ScGaAlN3 (I4mm), +1.5% isotropic strain within the (110) plane by DFT (r2SCAN) → lowest zone-centre optic mode frequency (negative when imaginary) -63.11 cm⁻¹
Hf2RuRh (Fm-3m) by RPA@r2SCAN → heat of formation -0.8 eV/atom
ScRuSi (P-62m) by HSEsol → D(E) averaged from about 0.2 eV below to about 0.2 eV above E_F 0.136 states/eV per atom
Ag3PO4 (P-3m1), +1% strain along the [11-20] axis, no transverse cell relaxation by DFT (r2SCAN) → lowest zone-centre optic mode frequency (negative when imaginary) 34.62 cm⁻¹
KAcSnPbSe4 (I-4m2) by hybrid DFT (HSE06) → heat of formation -1.2 eV/atom
InGa6As5Sb2 (Imm2), +2% biaxial strain in (001), no Poisson relaxation by DFT (r2SCAN) → strain-induced change in total energy 8.645 meV per atom, mean in-plane stress σ_∥ (positive = tensile) 2.612 GPa
CaMg2P2 (P-3m1), -1.2% strain applied along the [0001] axis by DFT (r2SCAN) → strain-induced change in total energy 0.975 meV per atom, σ_uniaxial (tensile > 0) -1.181 GPa
Sr2TeBrCl (P3m1) by r2SCAN+rVV10 → volume 33 Å^3/atom
Ga2AlN3 (Cmc2_1) by DFT-PBEsol (remark: without LO-TO splitting) → highest optical phonon frequency at Γ 702 cm⁻¹
Pt5Zn (Cmmm) by MACE-MPA-0 (machine-learned potential) → heat of formation -0.2 eV/atom
VPd6In (P4/mmm) by hybrid DFT (HSE06) (remark: doubtful: it includes the strain energy of another functional's geometry) → heat of formation -0.5 eV/atom
BFCl2 (Cmcm), P = 1.5 GPa by HSE06+D3 (remark: without LO-TO splitting) → highest optical phonon frequency at Γ 1278 cm⁻¹
YScV2O8 (I-4m2) by DFT-PBEsol → m_e* 1.08 m_0
AgSe (C2/m) by r2SCAN-L → D(E) averaged from about 0.4 eV below to about 0.4 eV above E_F 0.415 states/eV per atom
TiNbB4 (Pmmm), (1+1) SL by DFT (LDA) → computed electronic band gap 0.0 eV
Zn3Se2Te (Imm2), -3% isotropic strain within the (001) plane by DFT-PBEsol → lowest zone-centre optic mode frequency (negative when imaginary) 53.17 cm⁻¹
LiScNiGe (F-43m) by WC → directionally averaged hole effective mass (harmonic mean) 0.391 m_0
MgTeO4 (I-4), using the MgSeO4 cell parameters by HISS (remark: without LO-TO splitting) → highest optical phonon frequency at Γ 927 cm⁻¹
Zr3Ru3Ir3Al2In (Imm2) by DFT-PBEsol → heat of formation -0.8 eV/atom
Zr4HfRu (P4/mmm) by hybrid DFT (HSE06) → D(E) averaged from about 0.2 eV below to about 0.2 eV above E_F 0.773 states/eV per atom, Voigt–Reuss–Hill shear modulus 59.91 GPa, E_VRH 153.1 GPa, C11 235.3 GPa, C12 52.58 GPa, C13 79.77 GPa
rock-salt AlAs by r2SCAN+D3(BJ) → D(E) averaged from about 0.2 eV below to about 0.2 eV above E_F 0.343 states/eV per atom, average v_F 7.510 10⁵ m/s, energy relative to zinc blende 330.5 meV per atom
Pd3Ag (I4/mmm) by DFT-PBEsol → ρ_ph(300 K) in the ab plane 11.37 μΩ-cm, phonon-limited resistivity along the c axis at room temperature 20.71 μΩ-cm, electron-phonon interaction constant lambda 0.331, electron mean free path at room temperature 11.66 nm
scheelite-type CaMoO4 (I41/a) by DFT-PBEsol → B_0 82 GPa [measured: bulk modulus 83 GPa]
HfZrS2Se2 (Cm), +1% uniaxial strain along [010] by PET-MAD-S 1.6+D3(BJ) (machine-learned potential) → volume 24 Å^3/atom